Computed values

According to B3LYP+D3(BJ), CdTl2In2As4Se in R3m (remark: doubtful: it includes the strain energy of another functional's geometry) has a mixing energy relative to CdIn4As4Se and CdTl4As4Se in the R3m structure of 7.173 meV per atom.